DFT results

r2SCAN+rVV10 gives SrCaBi2 in P4/mmm an average Bader volume of Sr of 20.4 Å3, an average Bader volume of Ca of 16.3 Å3 and an average Bader volume of Bi of 46.1 Å3. r2SCAN predicts that NaGaH4 in Cmcm has an average Bader volume of Na of 10.0 Å3, an average Bader volume of Ga of 16.4 Å3 and an average Bader volume of H of 12.9 Å3. r2SCAN predicts that Zr4Ru5Al in P4/mmm has an average Bader volume of Zr of 12.8 Å3, an average Bader volume of Ru of 21.4 Å3 and an average Bader volume of Al of 7.3 Å3. r2SCAN predicts that Dy3NiAlS7 in P63 has an average Bader volume of Dy of 15.5 Å3, an average Bader volume of Ni of 10.3 Å3, an average Bader volume of Al of 4.9 Å3 and an average Bader volume of S of 25.8 Å3. r2SCAN+rVV10 gives KCaBeCl5 in C2/c an average Bader volume of K of 22.1 Å3, an average Bader volume of Ca of 13.1 Å3, an average Bader volume of Be of 1.9 Å3 and an average Bader volume of Cl of 34.4 Å3. r2SCAN+rVV10 predicts that KEuAg2Te4 in P4mm has an average Bader volume of K of 20.9 Å3, an average Bader volume of Ag of 21.0 Å3, an average Bader volume of Eu of 20.6 Å3 and an average Bader volume of Te of 36.7 Å3. r2SCAN+rVV10 gives Y6Au2TeSe3 in C2/m an average Bader volume of Y of 16.1 Å3, an average Bader volume of Au of 35.9 Å3, an average Bader volume of Te of 38.5 Å3 and an average Bader volume of Se of 32.0 Å3. r2SCAN predicts that YScAg2 in P4/mmm has an average Bader volume of Y of 17.2 Å3, an average Bader volume of Sc of 12.2 Å3 and an average Bader volume of Ag of 28.9 Å3. r2SCAN predicts that scheelite-type LiErF4 has an average Bader volume of Li of 3.0 Å3, an average Bader volume of Er of 11.7 Å3 and an average Bader volume of F of 13.6 Å3. r2SCAN gives KNaLaTaO5 in P4/nmm an average Bader volume of K of 20.3 Å3, an average Bader volume of Na of 8.3 Å3, an average Bader volume of La of 17.9 Å3, an average Bader volume of Ta of 10.6 Å3 and an average Bader volume of O of 16.4 Å3. r2SCAN gives DyAuIn in P-62m an average Bader volume of Dy of 17.2 Å3, an average Bader volume of Au of 27.9 Å3 and an average Bader volume of In of 22.6 Å3. r2SCAN+U gives Sr3Mn2O6 in I4/mmm an average Bader volume of Sr of 16.0 Å3, an average Bader volume of Mn of 9.2 Å3 and an average Bader volume of O of 13.6 Å3. r2SCAN predicts that Y2Pd3AgSi4 in P-4m2 has an average Bader volume of Y of 15.4 Å3, an average Bader volume of Pd of 20.8 Å3, an average Bader volume of Ag of 18.6 Å3 and an average Bader volume of Si of 15.5 Å3. r2SCAN+U gives Na4NpO5 in I4/m an average Bader volume of Na of 8.1 Å3, an average Bader volume of Np of 14.4 Å3 and an average Bader volume of O of 16.4 Å3. r2SCAN gives Ba2Pd in I41/amd an average Bader volume of Ba of 45.0 Å3 and an average Bader volume of Pd of 44.9 Å3. r2SCAN+U+rVV10 gives Cs6Fe2O5 in C2/m an average Bader volume of Cs of 33.8 Å3, an average Bader volume of Fe of 17.0 Å3 and an average Bader volume of O of 17.8 Å3.